Crystal, Symmetry, Functional, Average volume per atom [Å^3/atom]
NbMo3S8, Imm2, PBE+D3(BJ), 17.5
GeCSi2O8, P3, MACE-MPA-0+D3(BJ) (machine-learned potential), 14.0